[rev-vdW-DF2] surface reaction CHC(C)O(ads) + O(ads) → CC(C)O(ads) + OH(ads) on Ru(10-15): C-H distance in the transition state (breaking bond) = 1.47 Å, H-O distance in the transition state (forming bond) = 1.24 Å, magnitude of the transition state's imaginary frequency (rigid slab) = 1640 cm-1, net Bader charge on the adsorbate in the transition state = -1.97 e, zero-point correction to the forward barrier = -0.17 eV